RPBE ΔSCF on r2SCAN+rVV10 geometries run on clean, distorted cubic TaN(100) surface, surface Ta atom (bonded to 5 N, and to Cl of the adsorbate; 0.5 Å below the adsorbate-free surface's top heavy atom) beside adsorbed atomic Cl, coverage 0.65 per nm² (remark: its lab check passed, but had no case like this; the thin slab distorts; the surface is metastable, as it has a lower form; the slab is probably too thin, so it may be 0.4 eV off) finished: core-level Ta 4f7/2 binding-energy shift (relative to the substrate's own line) = -0.03 eV